barium zinc tin selenide BaZnSnSe4 in Ama2, #40; r²SCAN; magnetic moment 0.0 μB per atom
ZnAl2Se4 in C2/m; r²SCAN; shear modulus 27 GPa; Young's modulus 67 GPa